| Crystal | Case | Method | Remark | Result |
|---|---|---|---|---|
| O_i near the o-HfO2(100)/a-SiO2 interface | 1.2 Å into the amorphous SiO2 from interface 1, bonded to 2 O at charge +2, bonded to 1 Hf + 1 Si at charge -2, Fermi level at the VBM of orthorhombic HfO2, against O2 molecules | HISS | one site in one model; not checked against measurements | formation energy (charge 0) 0.92 eV; formation energy (charge -1) 4.19 eV |
| near-interfacial As vacancy in the Al2O3/GaAs(001) heterostructure (Ga-terminated substrate) | 4.7 Å into the GaAs from interface 1, the upper cation-terminated (001) face of GaAs against Al2O3, at a site bonded to 4 Ga, Fermi level at the VBM of GaAs, against grey As | HISS | one site in one model; the defect moves or rebonds away from this site; not checked against measurements | formation energy (charge -2) 6.51 eV; formation energy (charge -3) 7.24 eV |
| interstitial Si near the interface of HfO2/SiO2 on Si(001) | 0.4 Å into the amorphous SiO2 from interface 2, the first interface of SiO2 with HfO2, bonded to 3 O + 1 Si at charge +2, bonded to 3 O + 1 Si at charge 0, Fermi level at the VBM of Si, against Si | HSE | one site in one model; includes a wider rearrangement of the stack; not converged with the cell's size; not checked against measurements | formation energy (charge +2) -0.29 eV |
| amorphous indium gallium zinc oxide (In:Ga:Zn = 1:1:4 in atomic ratio) with interstitial fluorine | at a site where it rests at charge -1 as a fluoride ion, with F bonded to Zn at 2.12 Å, In at 2.20 Å, In at 2.45 Å, Fermi level at the conduction band minimum, against ½F2 | HISS | a learned potential made the glass; not checked against measurements; one site in one model | formation energy (charge -1) -4.43 eV |
| TaF adsorbed on a silicon-terminated TaSi2(10-12) slab precovered with 3.9 chlorine atoms per nm² | 1.53 nm² cell | rev-vdW-DF2 | this method missed its lab check on clean surfaces | formation energy (against Ta(s), HF(g) and H2(g)) -1.52 eV; change in adsorption energy from the clean surface (positive if weaker) 0.10 eV |
| Na interstitial defect near the interface between SiO2 and the underlying Si3N4 | 4.8 Å into the amorphous Si3N4 from interface 2, bonded to 1 H + 3 N at charge +1, Fermi level at the VBM of amorphous Si3N4, against bcc Na | HISS | one site in one model; a hybrid's energy for a metal is a doubtful reference; not checked against measurements | formation energy (charge +1) -4.20 eV |
| N-doped amorphous Ga-Zn-O (one N_O, Ga:Zn = 5:1) | at an O site originally bonded to Ga at 1.84 Å, Ga at 1.86 Å, Ga at 2.01 Å, Fermi level at the conduction band minimum, against ½N2 and ½O2 | DD-PBE0 | a learned potential made the glass; not checked against measurements, and a related check on crystals missed; one site in one model; may include the glass's own relaxation; includes a lasting rearrangement of the glass | formation energy (charge +1) 7.14 eV |
| SiH3SiH2(ads) on Si-terminated t-WSi2(112) (Cl precoverage = 8.0 nm⁻²) | 1.24 nm² cell | rev-vdW-DF2 | this method missed its lab check on clean surfaces; the surface itself rearranges; the layer rearranges into a higher form than its reference, and a lower one may exist; the layer has a lower arrangement that the search missed; may include a further rebuilding of the surface | formation energy (against SiH4(g) and H2(g)) 0.16 eV; change in adsorption energy from the clean surface (positive if weaker) 1.12 eV |
| amorphous indium gallium zinc oxide (In:Ga:Zn = 2:3:1 in atomic ratio) with interstitial fluorine | at a site where it rests at charge -1 as a fluoride ion, with F bonded to Ga at 1.99 Å, Ga at 1.99 Å, Fermi level at the conduction band minimum, against ½F2 | HSE | a learned potential made the glass; not checked against measurements; one site in one model; may include the glass's own relaxation | formation energy (charge -1) -3.14 eV |
| O at an interstitial site in amorphous In-Ga oxide (In:Ga = 1:1 at. ratio) | at a site where it rests at charge 0 as a peroxide ion, with O bonded to Ga at 1.94 Å, In at 2.27 Å, and O bonded to Ga at 1.89 Å, Ga at 2.07 Å, Fermi level at the conduction band minimum, against ½O2 | HSE | a learned potential made the glass; not checked against measurements, and a related check on crystals missed; one site in one model | formation energy (charge 0) 0.82 eV; formation energy (charge -2) -0.43 eV |
| Al(hfac)(CH3) adsorbed on Rh(100) | hfac: hexafluoroacetylacetonate | RPBE//rev-vdW-DF2 | the same calculation in rev-vdW-DF2 missed its lab check | formation energy (against Al(s), CH4(g), H2O(g), HF(g) and H2(g)) 9.56 eV |
| H_i near the a-Y2O3/a-SiO2 interface | 2.0 Å into the amorphous SiO2 from interface 1, bonded to 1 O at charge +1, bonded to 1 Si at charge -1, Fermi level at the VBM of amorphous Y2O3, against H2 molecules | HSE | one site in one model; includes a wider rearrangement of the stack; the H stays a proton, with its electrons on the stack's own atoms; not checked against measurements | formation energy (charge 0) 1.80 eV |
| substitutional Al on an Ga site near the amorphous Al2O3/amorphous InGaZnO4 interface | 2.2 Å into the amorphous InGaZnO4 from interface 1, at a site bonded to 5 O, Fermi level at the VBM of amorphous InGaZnO4, against fcc Al and α-Ga | HISS | one site in one model; a hybrid's energy for a metal is a doubtful reference; not checked against measurements | formation energy (charge 0) -3.06 eV |
| substitutional Zn on an Al site near the amorphous Al2O3/amorphous InGaZn4O7 interface | 1.9 Å into the amorphous Al2O3 from interface 2, at a site bonded to 5 O, Fermi level at the VBM of amorphous InGaZn4O7, against hcp Zn and fcc Al | HSE | one site in one model; a hybrid's energy for a metal is a doubtful reference; not checked against measurements | formation energy (charge +1) 4.96 eV |
| Cl at an interstitial site in amorphous In-Zn oxide (In:Zn = 2:1 at. ratio) | at a site where it rests at charge -1 as a chloride ion, with Cl bonded to Zn at 2.51 Å, In at 2.63 Å, In at 2.71 Å, Fermi level at the conduction band minimum, against ½Cl2 | HISS | a learned potential made the glass; not checked against measurements; one site in one model | formation energy (charge -1) -0.95 eV |
| near-interface Si vacancy, HfO2/SiO2 on (001) Si0.75Ge0.25 strained to the Si lattice | 1.6 Å into the Si0.75Ge0.25 from interface 4, the lower (001) face of Si0.75Ge0.25 against SiO2, at a site bonded to 4 Si, Fermi level at the VBM of Si0.75Ge0.25, against Si | HISS | one site in one model; the defect moves or rebonds away from this site; includes a wider rearrangement of the stack; not checked against measurements | formation energy (charge +1) 2.94 eV |